[GGA-PBEsol] ErTe2Tl (R-3m, #166): theoretical energy band gap = 0.00 eV